## monoclinic ordered TlI0.6Br0.4 (C2/m)
r²SCAN+rVV10 results
average electron effective mass: 0.33 m0